Simulation summary

* NiIrO4 (I41md), (110)-oriented surface, outermost layer 2 O, subsurface NiIr: DFT (r2SCAN) Ni magnetic moment (topmost sites, within atomic spheres) 1.33 μ_B
* Y3Cu4Ge4 (Immm), (001)-oriented surface, outermost layer YGe2, subsurface Y: DFT (r2SCAN) workfunction 4.32 eV
* Hf2Nb2C3 (C2/m), (100)-oriented surface, outermost layer a half layer of C, subsurface Hf: DFT (r2SCAN) workfunction 5.03 eV
* Na4MgTeO6 (C2), Al-on-Mg substitution, at the chemical potential limit most favorable to the defect: r²SCAN with HSE06 band edges (remark: further charges may be stable) formation energy at the VBM for charge state +1 -2.15 eV, formation energy at the VBM for charge state -1 6.15 eV
* Y3Rh2Si3 (Cmcm), dilute B-on-Si substitution: DFT (r2SCAN) enthalpy of solution at saturation 1.00 eV, ΔV -4.2 Å³ per solute atom
* C14H16Ag2F6N6O8S2 (C2/m), (001) surface, ending in O over 2 H, from the bulk band edges: r²SCAN+rVV10 ionization potential (IP) 5.83 eV
* Cd2Sn2SbP3 (C2), self-trapped hole polaron: r²SCAN+rVV10 (remark: no self-trapped carrier was found) polaron stabilization energy 0.00 eV
* TaRuRhZn (F-43m), (100)-oriented surface, outermost layer a half layer of TaZn, subsurface RuRh: DFT (r2SCAN) surface relaxation Δz of the outer Ta atoms (relative to the slab center, outward positive) -0.34 Å, surface relaxation Δz of the outer Zn atoms (relative to the slab center, outward positive) -0.02 Å
* Sb2S3 (C2/m), interstitial S: r²SCAN+rVV10 with HSE06 band edges (+2/0) CTL above the VBM 0.41 eV, (+2/0) CTL below the CBM 1.20 eV, (0/-2) CTL above the VBM 1.03 eV, (0/-2) CTL below the CBM 0.58 eV
* Ag3Sn2Ge3P6 (I-43m), (110)-oriented surface, outermost layer a half layer of Ag, subsurface Ag2Sn2P2: DFT (r2SCAN) workfunction 4.43 eV
* Hf6Rh7Al16 (Fm-3m), (110)-oriented surface, outermost layer 2 Al, subsurface 2 Hf: DFT (r2SCAN) workfunction 4.35 eV
* pseudobrookite-type magnesium dititanate, Ti-on-Mg antisite: r²SCAN with HSE06 band edges (remark: further charges may be stable) (+2/+1) CTL above the VBM 3.73 eV, (+2/+1) CTL below the CBM 0.75 eV
* KTP-type potassium germanyl phosphate, Ba-on-K substitution, Wyck. 4a, frac. coords. 0.11 0.19 0: r²SCAN with HSE06 band edges number of singly occupied orbitals in the +1 charge state 0.00, number of singly occupied orbitals in the 0 charge state 1, number of singly occupied orbitals in the -1 charge state 0.00
* clinoenstatite (magnesium metasilicate), (100)-oriented surface, outermost layer a half layer of Mg, subsurface O, from the bulk band edges: DFT (r2SCAN) ionization potential (IP) 5.87 eV
* 2H-MoSe2 (P63/mmc), Br on Se's site: r²SCAN+rVV10 with HSE06 band edges (remark: The perfect crystal gains by a distortion that a defect or a carrier set off in another calculation, so it is probably unstable at 0 K, and these numbers are for the undistorted form) (+1/0) CTL above the VBM 0.96 eV, (+1/0) CTL below the CBM 0.51 eV, (0/-1) CTL above the VBM 1.36 eV, (0/-1) CTL below the CBM 0.11 eV
* monoclinic double perovskite Sr2CaMoO6, Li-on-Sr substitution: hybrid DFT (HSE06) (+1/-1) CTL above the VBM 1.24 eV, (+1/-1) CTL below the CBM 2.54 eV